DFT results

According to r2SCAN, a C dangling bond (backed by three Si, a C adatom on the hollow site) with added H near the interface of SiO2 on the polar faces of 4H-SiC (model 3) (d = 0.4 Å into a-SiO2 from interface 1, 4H-SiC(0001) Si face / a-SiO2) (remark: one site in one model; one charge is only metastable; a lower structure may be missing; the same calculation in HSE06 missed its lab check) has a Fermi level above the 4H-SiC VBM at which charge states 0 and -1 have equal formation energy of 2.97 eV.